Simulation summary

[PBEsol ΔSCF on r2SCAN+rVV10 geometries] bare α-Al2O3(0001), F atom (bonded to Al of the surface) of intact adsorbed SF4, coverage 0.73 per nm² (remark: its lab check passed, but had no case like this; partly dissociated, with a bond stretched by over 18%; at best metastable, as a reacted form is lower; less sure, as electrons probably drifted into a level that the hole pulls down): EB(F 1s) (adsorbate-free surface E_vac = 0, calibrated to one experimental line) = 690.83 eV
[HSE] substitutional iron (Fe_In) with additional hydrogen near the a-HfO2/a-In2O3 heterointerface, at a depth of 3.0 Å in amorphous In2O3 from interface 1 (remark: one site in one model): net spin moment, q = +2 = 4 μB, peak single-atom spin from Hirshfeld population analysis, on Fe, in the +2 charge state = 3.48 μB
[r2SCAN-D4/SMD//B3LYP-D4] reaction of H3PO4 with InCl2(H2O)–NHIn(OH)2(H2O) (model compound for InN) that cleaves the In–N linkage in aqueous solution, plus 3 explicit H2O, etchant conc. 1 M, route beginning with attachment of the incoming group to the metal (remark: this method missed its lab check; includes the metal's uptake of water; the metal may hold too few waters; forms with a further bridge, which can be much lower, were left out): Gibbs free energy of association of the separated reactants into the reactant complex at 25 °C = -67.7 kJ mol⁻¹, free energy of the In–O bond-forming transition state TS1 relative to the isolated reactants at 25 °C = -63.6 kJ mol⁻¹, relative free energy ΔG of IM1 at 25 °C (bond still intact, new ligand other than water at the metal centre, separated reactants taken as zero) = -89.9 kJ mol⁻¹, ΔG‡(TS2) with respect to the separated reactants for In–O bond formation at 25 °C = -80.9 kJ mol⁻¹, Gibbs free energy of the second intermediate (bond intact, new non-water ligand on the metal) relative to the separated reactants at 25 °C = -81.7 kJ mol⁻¹, Gibbs energy of the third transition state relative to the separated reactants (In-N breaks, In-O breaks and H transfer, 25 °C) = -21.0 kJ/mol
[r2SCAN+rVV10] α-cristobalite SiO2(101) slab bearing 4.9 single silanols (≡Si-OH) per square nanometer of surface, band of the O-H stretch of hydrogen-bonded OH bonded to Si (one mode per cell) at the reacting site after the step O-MoOCl3* + H2O → O-MoOCl2(OH)* + HCl (earlier: MoOCl4 binds at O-H and loses Cl as HCl), A_cell = 1.6 nm² (remark: such values missed their lab check in r2SCAN+rVV10; the product may have lower forms; rough for a hydrogen-bonded group): Morse estimate of the anharmonic vibrational wave number = 3270 cm-1
[PBEsol on HSE06 geometries] beta-Si3N4, carbon–germanium defect pair (C_Si–Ge_Si), q = -1, S = 1/2, approximately C1 symmetry: total net spin on carbon atoms = 0.52 electrons, total net spin on germanium atoms = 0.05 electrons, total net spin on nitrogen atoms = 0.27 electrons, total net spin on silicon atoms = 0.15 electrons
[r2SCAN+rVV10 on rev-vdW-DF2 geometries] adsorbate-free rutile-type TiO2(110), ordered monolayer of the phosphonic acid C7H9O3P (R-PO(OH)2 → RPO3H* + H*, R = benzyl, H* on a surface anion), surface density 5.23 molecules per nm², 2 in each cell (remark: this kind of calculation missed its lab check; sensitive to the slab's thickness; such changes were mostly too negative; not every molecule is bonded to the surface; protons moved, so the layer isn't quite the equation's product): Φ_coated − Φ_uncoated (step in E_vac at zero band bending) = -1.50 eV
[r2SCAN ΔSCF on r2SCAN+rVV10 geometries] Mo(110), with half a layer of O in threefold hollows (2×1), surface Mo atom (bonded to O and 10 Mo, and to C of the adsorbate; 1.1 Å below the adsorbate-free surface's top heavy atom) beside intact adsorbed CF2, coverage 0.89 per nm² (remark: its lab check passed, but had no case like this): Mo 3d5/2 core-level binding energy (CLBE, Fermi-level reference, aligned to one measured peak) = 227.99 eV, Mo 3d5/2 relative binding energy (substrate line set to zero) = 0.09 eV, initial-state contribution to the Mo 3d5/2 core-level shift relative to the substrate peak = 0.12 eV, final-state (screening) contribution to the Mo 3d5/2 binding energy shift from the substrate line = -0.03 eV
[HSE06 on r2SCAN geometries] V-doped Ge (Fd-3m, 6.8×10²⁰ cm⁻³, 1.56 at.% substitutional V), periodically doped with neutral impurities, r2SCAN cell parameters from before doping, excluding SOC, CB edge read at the L point (remark: this method missed its lab check; the band edge that is followed isn't the host's outermost in this method): calculated ΔEg on doping (host-like band edges) = 0.142 eV
[RPBE//r2SCAN+rVV10] GaN (10-10) surface, otherwise clean, reaction GaCl2* → GaCl* + Cl* (decomposition of an adsorbed fragment; the group's Cl moves to a surface N atom that is two bonds from its site, and its Ga atom bonds to a surface Ga atom that is three or more bonds from its site) at two bonded surface atoms (Ga-H and N-GaCl2), lateral cell area of 1.32 nm² (remark: r2SCAN+rVV10 missed its lab check on barriers; a higher saddle may lie on the way; a spin crossing wasn't calculated; the surface rearranged as it relaxed): activation barrier = 2.52 eV, reverse barrier = 0.34 eV
[LDA] wurtzite AlN doped with 8.33% Y on the cation sites, Al44Y4N48 SQS (one configuration), (0001) film strained biaxially by -2%, homogeneous +P to -P or reverse switching through the layered hexagonal structure: switched charge density along c divided by two (Ps) = 138.7 μC cm⁻²
[r2SCAN on PBEsol geometries] NiSi (#62), randomly placed Mo atoms on Ni sites, 12.0 defects per 100 lattice sites, i.e. 24% of the Ni sublattice (remark: a cell changed shape, which a film might not allow): N(EF) = 0.37 states/(eV atom)
[optB88-vdW//rev-vdW-DF2] an adlayer of RhCp on Rh(100), 1.82 nm² cell (remark: not checked against measurements; lies above a mixture of thinner and denser layers in rev-vdW-DF2): mean energy of formation per adsorbate from Rh(s), CH4(g) and H2(g) at 2.2 per nm² = 4.50 eV